DFT results

r2SCAN+rVV10 gives the reaction TiCl4 → TiCl3* + Cl* on amorphous HfO2 with 6.7 OH/nm² (surface cell area 1.19 nm²) (remark: this method missed its lab check on barriers; a lower path may exist; a proton moves first, over the path's highest saddle; one patch of a glass that a learned potential made) a transition-state energy of a proton's move on adsorption (relative to the separated reactants) of -1.40 eV.